{"compound": "a free-standing (111) film of 5 cation layers cut from rhombohedral (R3) HfO2", "system": "indexed on a 5.1 × 5.1 × 5.1 Å cell, with 4 H2O taken up on each face per 44 Å² cell, faces named by its polarization as cut", "method": "LDA on r2SCAN+rVV10 geometries", "remark": "the same calculation in r2SCAN+rVV10 missed its lab check; the film left that phase as it relaxed, and what it became depends on the search; rough, as the bare film leaves this phase", "energy of adsorption on the initially bare film, per H2O (negative when energetically favoured) [eV]": -1.437}
{"compound": "a free-standing (011) film of 8 cation layers cut from polar orthorhombic (Pca21) Hf0.5Zr0.5O2", "system": "polar axis c, Hf and Zr in alternate planes, with 1 H2O taken up on each face and 1 × (H⁺ taken off on the positive face and H⁺ added on the negative face) per 37 Å² cell", "method": "PBEsol on r2SCAN+rVV10 geometries", "remark": "not checked against measurements; rough, as the bare film leaves this phase", "H2O uptake energy per cell with respect to the clean slab (negative values favor uptake) [eV]": -2.452}
{"compound": "a free-standing (001) film of 6 cation layers cut from polar orthorhombic (Pca21) ZrO2", "system": "polar axis c, with 2 × (O replaced by NH) on each face per 27 Å² cell, faces named by its polarization as cut", "method": "PBEsol on r2SCAN+rVV10 geometries", "remark": "not checked against measurements; the film left that phase as it relaxed, and what it became depends on the search; rough, as the bare film leaves this phase", "reaction energy relative to the bare film per O replaced by NH, with NH3 consumed and H2O released (negative if favorable) [eV]": 0.955}
{"compound": "freestanding ZnO thin film with (0001) orientation and 3 cation layers derived from the wurtzite structure (P63mc)", "system": "2×2 cell, with 1 × (O²⁻ added on the positive face and O²⁻ taken off on the negative face) per 36 Å² cell", "method": "r2SCAN on r2SCAN+rVV10 geometries", "remark": "not checked against measurements; rough, as the bare film leaves this phase", "energy change relative to the bare film per pair of surface charges added (negative = favorable) [eV]": 2.478}